## GaScCuF7 (space group P-1, No. 2)
DFT-HSE06 results
calculated band gap: 3.90 eV

## YCoC (space group P42/mmc)
r²SCAN, Reuss's bound at 300 K results
Reuss bulk modulus at 300 K by r2SCAN: 128.9 GPa

## MoMgCa2O6 (space group P2_1/c, No. 14)
r²SCAN+U results
volume: 11.5 Å³ per atom

## Ni5Sr2Ge3 (space group R-3m, No. 166), (0001) face, alternate slab termination, spin-restricted
DFT-r2SCAN results
surface energy: 1.12 J/m²